{"compound": "CuPtCo₅", "space_group": "I4mm", "method": "DFT-PBEsol", "magnetic moment per atom [μB/atom]": 1.2}